Computed values

We ran optB88-vdW//rev-vdW-DF2 on H adatom added to Co/Si-terminated CoSi(100) precovered with H at 17.9 nm⁻² (1.17 nm² cell) (remark: the same calculation in rev-vdW-DF2 missed its lab check on clean surfaces) and found that its formation energy (against H2(g)) is 0.03 eV and its change in adsorption energy from the clean surface (positive if weaker) is 0.22 eV.
We ran G0W0@ωB97X-D3(BJ)//ωB97X-D3(BJ) on gaseous MoCl2(OMe) (name: dichloro(methoxo)molybdenum) (remark: not checked against measurements) and found that its binding energy of occupied level 1 (counted from the highest, with levels of like energy grouped) is 8.8 eV, its binding energy of occupied level 2 (counted from the highest, with levels of like energy grouped) is 8.9 eV, its binding energy of occupied level 3 (counted from the highest, with levels of like energy grouped) is 9.3 eV, its binding energy of occupied level 4 (counted from the highest, with levels of like energy grouped) is 11.4 eV, its binding energy of occupied level 5 (counted from the highest, with levels of like energy grouped) is 11.8 eV and its binding energy of occupied level 6 (counted from the highest, with levels of like energy grouped) is 11.9 eV.
When the prereaction complex for the ligand exchange MoO2(C2H5)Cl(g) + Zn(C2H5)2(g) → MoO2(C2H5)2(g) + Zn(C2H5)Cl(g) (singlet) is calculated with PBE0-D3(BJ)//ωB97X-D3(BJ) (remark: not checked against measurements), the enthalpy at 298 K relative to the separated reactants is -23.0 kJ/mol.
When an unsupported 6-cation-layer slab model of the rutile (P42/mnm) TiO2 (110) surface (2×1 cell, bare, doped with 1 La for Ti and 1 F for O per 38 Å² cell, dopants in the middle layers) is calculated with r2SCAN+rVV10 (remark: not checked against measurements), the solution energy (taking up hexagonal La2O3 and HF and giving off rutile TiO2 and H2O) is 1.308 eV per La and the magnitude of the change on doping in the vacuum-level step is 1.56 eV.
When the reaction Sc(NMe2)* + F* + HNMe2(g) → Sc(NMe2)2* + HF(g) at a top Sc atom (originally bonded to 6 F) on ScF3(100) (6-fold coordinated site) (1.62 nm² cell) is calculated with RPBE//r2SCAN+rVV10 (remark: not checked against measurements; a state may be metastable), the reaction energy of the ligand's uptake is 2.03 eV.
When the gas-phase protolysis Cu(iPr-amd) + (CH3)2NNH2 → Cu(CH3N(CH3)NH) + HiPr-amd (HiPr-amd: N,N'-diisopropylacetamidine, iPr-amd: N,N'-diisopropylacetamidinate) is calculated with PW6B95-D3(BJ)//ωB97X-D3(BJ) (remark: the same calculation in ωB97M-V missed its lab check on activation energies; the saddle lies below the separated products), the activation enthalpy at 298 K (from separated reactants, singlet path) is -78.0 kJ/mol.
We ran r2SCAN+rVV10 on Mn atom occupying the B lattice site of a freestanding h-BN single layer (remark: depends on the cell's size; a lower bound, as the guest's own compounds aren't counted; not checked against measurements) and found that its formation energy when neutral (B-rich, with Mn from α-Mn) is 5.25 eV and its formation energy when neutral (N-rich, with Mn from α-Mn) is 2.56 eV.
We ran LAK on r2SCAN geometries on an In atom (bonded to 5 O; 3.81 Å from the defect) at an O vacancy with one H 2.3 Å away (charge -1; as H on metal; the missing O was bonded to 1 In and 2 Zn; the metals nearest to the vacant site are Zn at 1.5 Å, Zn at 1.6 Å, In at 1.8 Å, In at 3.0 Å and In at 3.7 Å) in amorphous In-Zn oxide (In:Zn = 5:1) (remark: such values missed their lab check, which had only other elements; a learned potential made the glass; it may ionize in a larger cell; metals trap two of the electrons, and in HSE06 such forms are almost never as stable as charge +1) and found that its quadrupole coupling C_Q of ¹¹⁵In is 138 MHz.
We ran r²SCAN on the Ta–H complex (Ta(Hf)–H(i)) in monoclinic HfO2 (charge 0) (remark: such values missed their lab check, which had only other elements) and found that its initial-state Hf 4f binding-energy shift from the perfect crystal (one atom 3.8 Å from the defect's centre) is -0.10 eV.
We ran r²SCAN on an O atom (bonded to 1 Ga and 2 Zn; 2.75 Å from the defect) at interstitial H (charge -1; as H on metal; nearest metals Ga at 1.7 Å, Zn at 1.7 Å, Ga at 2.6 Å, Zn at 2.9 Å and Zn at 3.3 Å) in a-Ga-Zn-O (cation ratio Ga:Zn = 1:2) (remark: such values missed their lab check; a learned potential made the glass; usually not the lowest form at this charge) and found that its quadrupole coupling C_Q of ¹⁷O is 5.98 MHz and its field-gradient asymmetry η is 0.41.
When one N atom on free-standing graphene with a Stone-Wales defect (at the transition state for passing through) is calculated with r2SCAN+rVV10 (remark: bonds of the sheet break open), the harmonic wavenumber of the guest with the sheet held still (highest mode) is 969 cm-1, the harmonic wavenumber of the guest with the sheet held still (2nd highest mode) is 745 cm-1 and the harmonic wavenumber of the guest with the sheet held still (3rd highest mode) is 499 cm-1.
When an In atom (neighbours O at 2.05, 2.17, 2.26 and 2.31 Å; H at 1.75 Å; nearest metal Ga at 2.92 Å; 1.75 Å from the defect) at an O vacancy holding one H (charge -1; as H on metal; the missing O was bonded to 2 In and 1 Ga; nearest metals Zn at 1.6 Å, Ga at 1.7 Å, In at 2.3 Å, In at 2.5 Å and In at 3.7 Å) in non-crystalline In–Ga–Zn oxide with [In]:[Ga]:[Zn] = 1:2:1 is calculated with HSE06 on r2SCAN geometries (remark: such values missed their lab check, which had only other elements; a learned potential made the glass; metals trap two of the electrons, and in HSE06 such forms are almost never as stable as charge +1), the quadrupole coupling C_Q of ¹¹⁵In is -434 MHz and the field-gradient asymmetry η is 0.70.
When the Li–Sn complex (Li(Ga)–Sn(Ga)) in beta-Ga2O3 (charge +1, spin 1, on the Ga site with 4 O at a mean 1.84 Å and the Ga site with 6 O at a mean 2.00 Å, about Cs symmetry, nucleus: Ga with 6 O at 1.93 to 2.07 Å, 2.01 Å from the atom with the most spin, mean of 2 alike) is calculated with DD-PBE0 on HSE06 geometries (remark: the isotropic part lacks core polarization), the isotropic ⁶⁹Ga hyperfine coupling a is -28.7 MHz and the axial ⁶⁹Ga hyperfine coupling b (A∥ = a + 2b) is -0.30 MHz.
We ran harmonic transition-state theory on rev-vdW-DF2 on the surface step Si2H6* → SiH3SiH2* + H* on the Ni termination of δ-Ni2Si(100) (cell axes b < a < c) covered beforehand with 2.9 PF3 per nm² (1.05 nm² cell) (remark: this method missed its lab check on clean surfaces' barriers; the layer rearranges into a higher form than its reference, and a lower one may exist; it may split as it lands) and found that its log10 of the forward rate constant in s⁻¹ (200 °C) is 13.0, its log10 of the forward rate constant in s⁻¹ (300 °C) is 13.1 and its log10 of the forward rate constant in s⁻¹ (400 °C) is 13.1.
When the etch step (*O)SiF3 + HF(g) + HF(g) → *OH + HF(g) + SiF4(g) (HF breaking the last Si-O back bond, with a second HF as the proton's relay; once the site has reacted with 2 HF) on a-SiO2 with F at an areal density of 4.1 × 10¹⁴ cm⁻² (at the Si that starts bonded to F at 1.56, F at 1.57, F at 1.57 and O at 1.60 Å, whose 1.60 Å bond breaks, 1.45 nm² cell) is calculated with r2SCAN+rVV10 (remark: one edge is a state of the slab's back; one patch of a glass that a learned potential made; one site of one small amorphous model; the surface is metastable, as it has a lower form), the lowest unoccupied level of the slab (after the step, with any gaseous product gone, relative to vacuum) is -1.99 eV.
When the oxidation of the silicon model compound Si(SiH3)2F–H at the Si–H bond with ClO⁻ in water (3 further explicit waters, etchant at 1 mol/L, multistep oxidation) is calculated with ωB97M-V/SMD//B3LYP-D4 (remark: this method missed its lab check; only the oxidant's O transfer was searched, and its Cl transfer may be much faster), the Gibbs energy barrier at 25 °C (largest rise from the reactants or any minimum reached first) is 58.7 kJ/mol, the log10 of the Eyring rate per bond in s⁻¹ (25 °C, 1 mol/L of etchant) is 2.5 and the log10 of the second-order Eyring rate constant per bond in L mol⁻¹ s⁻¹ (25 °C, dilute limit) is 3.3.
We ran r2SCAN+rVV10 on rev-vdW-DF2 geometries on an ordered monolayer of the phosphonic acid C8H19O3P (R-PO(OH)2 → RPO3H* + ½ H2, R = octyl) on adsorbate-free RuAl(110) (remark: not checked against measurements; r2SCAN+rVV10's magnetism here may be an artefact; a small difference, which magnifies errors) and found that its reaction energy per added molecule (on going from 3.19 to 3.99 per nm², negative if favourable) is -2.6 eV.
When an interfacial Si dangling bond (O₂Si back-bonds) at the Si(111)/SiO2 interface (1.4 Å into the amorphous SiO2 from interface 1, total charge +1, reaction: Si-H → bare Si + H in a nearby bond) is calculated with r²SCAN (remark: one path at one site in one model; the same calculation in HSE06 missed its lab check), the energy of the transition state relative to the neutral passivated site alone and a hole at the valence edge of Si is 2.96 eV and the energy of the final state relative to the neutral passivated site alone and a hole at the valence edge of Si is 2.53 eV.
When the ligand transfer F* + SiHCl(CH3)2 → H* + SiFCl(CH3)2, which hands H to a top Al atom (originally bonded to 6 F) on alpha-AlF3 (01-12), 6-fold coordinated site (1.92 nm² cell) is calculated with r2SCAN+rVV10, the length of the new H-Al bond in the product is 1.57 Å.
We ran HISS on near-interface N vacancy in Al2SiO5/GaN(0001) (6.1 Å into the GaN from interface 2, the N face, (000-1), of GaN against Al2SiO5, at a site bonded to 4 Ga) (remark: one site in one model; one charge is only metastable; the same calculation in HSE06 missed its lab check) and found that its transition level above valence band of GaN (+1/0) is 4.07 eV.
When Si on Zr's site next to a vacancy of O in monoclinic ZrO2 (P21/c) (charge +2, at a 4-fold site of O and a 3-fold site of O, C1 symmetry, local vibrational mode: the highest of 2, mainly a stretch of O-Si) is calculated with HSE06 at r2SCAN's lattice (remark: its lab check passed, but had no case like this; may lie within the host's longitudinal optical band), the harmonic wavenumber is 852 cm-1.
When C replacing O in O4SiZr (I4_1/amd) is calculated with r2SCAN with HSE06 band edges (remark: an unsure finite-size correction; such peaks were too low in GaN), the emission peak if radiative (electron capture at charge +4) is 2.10 eV.
When a (110)-stacked superlattice of perovskite-structured SrTiO3 and SrHfO3 (3 and 1 cation planes in turn, stress-free, space group P21, pseudocubic axes a ≤ b) is calculated with LDA (remark: the same calculation in PBEsol on the r2SCAN+rVV10 structure missed its lab check), the optical permittivity along a is 5.68, the optical permittivity along b is 5.74 and the optical permittivity along c is 5.46.
When a Ga atom (bonded to 3 C, and to N of the surface) of intact adsorbed GaMe3 on AlN (10-10) face with all top aluminum sites singly occupied by NH2 and all top nitrogen sites singly occupied by hydrogen (coverage 1.08 per nm²) is calculated with r2SCAN ΔSCF on r2SCAN+rVV10 geometries (remark: not checked against measurements), the core-level Ga 2p3/2 binding-energy shift (relative to Ga bonded to 3 C in gaseous GaMe3) is -2.93 eV, the initial-state part of the Ga 2p3/2 shift (relative to Ga bonded to 3 C in gaseous GaMe3) is -1.65 eV and the final-state (screening) part of the Ga 2p3/2 shift (relative to Ga bonded to 3 C in gaseous GaMe3) is -1.28 eV.